Simulation summary

* cubic LaPt2(110) on top of α-B6O(01-12), coincidence cell 2: r2SCAN+rVV10 (remark: this method failed a lab check: work of separation) work of separation W_sep 2.78 J/m²
* ScZr6N8 (No. 225): r²SCAN volume per atom 12.5 Å^3/atom
* Zn3Mn2O5 (No. 36): r²SCAN crystal density 5.22 g cm⁻³, formation energy with respect to competing phases 17 meV per atom, atomization energy per atom 4.24 eV/atom
* Hf3CP (No. 63): r²SCAN magnetization M 0.00 μ_B/atom
* tetragonal TaO2(100) on top of hexagonal BN(0001): r2SCAN+rVV10 (remark: this method failed a lab check: work of separation) work of separation W_sep 0.255 J/m²
* tetragonal BaS3(001) on top of cubic C(100): r2SCAN+rVV10 work of separation W_sep 1.56 J/m², closest atomic contact across the interface 1.80 Å, interface dipole potential step ΔV -0.284 eV
* P-3m1 PtSe2(0001) on Fm-3m KH(110): r2SCAN+rVV10 (remark: this method failed a lab check: work of separation) work of separation W_sep 0.294 J/m²
* Ni4GeSi3 (No. 11): r2SCAN+rVV10 work of adhesion to Al(111) (r2SCAN+rVV10) 2.91 J/m²
* β-WP2(111) on top of orthorhombic MoP2(111), coincidence cell 2: r2SCAN+rVV10 work of separation W_sep 3.94 J/m², closest atomic contact across the interface 2.48 Å, contact potential -0.217 eV
* Hf2Si (No. 180): r²SCAN ε_misfit on ZnO(0001) (best match with symmetry retained) 6.5 %, area of the smallest interface cell matching the ZnO(0001) substrate to within 2% 172 Å², ε_misfit for the best simple lattice match to ZnO(0001) without symmetry breaking 6.5 %, strain ε at the optimal simple lattice match with ZnO(0001) 6.5 %
* tetragonal SnO2(100) on top of trigonal BaMg2Bi2(10-11): r2SCAN+rVV10 work of separation W_sep 1.05 J/m², closest atomic contact across the interface 1.96 Å, interface dipole potential step ΔV 2.00 eV
* MgS/MgS1−xTex (x = 0.25) heterostructure, pseudomorphic on GaAs(110): HSE06 with spin–orbit coupling barrier height for electrons going from the first layer to the second layer -0.0252 eV, computed Eg(first layer) 4.53 eV, computed Eg(second layer) 2.93 eV
* trigonal ZrTe2(0001) on top of fluorite-type HgF2(111): r2SCAN+rVV10 closest atomic contact across the interface 3.16 Å, interface dipole potential step ΔV -1.49 eV
* WO3(−101)/Re(0001) interface: r2SCAN+rVV10 metal–substrate distance 1.35 Å
* GaAs1−xSbx (x = 0.625)/In0.1875Al0.8125As0.9375Sb0.0625 heterostructure, pseudomorphic on InP(001): HSE06 with spin–orbit coupling barrier height for electrons going from the first layer to the second layer 0.226 eV, barrier height for holes going from the first layer to the second layer 0.783 eV, computed Eg(first layer) 0.648 eV, computed Eg(second layer) 1.66 eV
* P-AuBr(001) on top of delafossite CuCrO2(1-102): r2SCAN+rVV10 work of separation W_sep 0.358 J/m², closest atomic contact across the interface 3.08 Å, interface dipole potential step ΔV -0.227 eV